{"formula": "rhombohedral InGa₂AlO₆", "sg": "R3", "case": "R3 configuration, 46% heteroatomic pairs", "xc": "DFT (PBEsol)", "configurational energy relative to the ordered R3 structure containing 54% unlike pairs [meV atom⁻¹]": 8.790}